Simulation summary

interstitial O near the interface of orthorhombic HfO2(100) on amorphous SiO2 (0.5 Å into the amorphous SiO2 from interface 1, bonded to 1 Hf + 1 O at charge +1, bonded to 1 Hf + 1 Si at charge -2) was studied in DFT (r2SCAN) (remark: one site in one model; shallow levels aren't counted), where its favoured charge state with the Fermi level at the valence band edge of orthorhombic HfO2 equals 1 e and its lowest-formation-energy charge state at the CBM of orthorhombic HfO2 equals -2 e.